| compound | case | method | average two-dimensional elastic modulus E_2D [N/m] |
|---|---|---|---|
| InCl3 (indium(III) chloride) | 2D form | DFT-HSE06 | 19.41 |